Computed values

hydroxylated monoclinic HfO2(-111) with 2.3 terminal OH and 2.3 bridging OH per nm², recoil ejection of OH from the surface, individual trajectory after a 8.009 eV surface-normal kick toward the vacuum on OH as a whole, linked to the slab by 2 O–Hf bonds, its O located 1.22 Å below the uppermost atom, 1.31 nm² cell at 0 K | r2SCAN molecular dynamics | maximum retarding force on the recoiling OH fragment 3.80 eV/Å | vertical displacement of OH at maximum force 0.80 Å | OH exit angle relative to the normal as it clears the surface 29 deg | lateral center-of-mass kinetic energy of OH upon detachment from the surface 0.28 eV | KE_rot + KE_vib of OH as it clears the surface 0.02 eV | lattice kinetic energy as the departing OH clears the slab 0.46 eV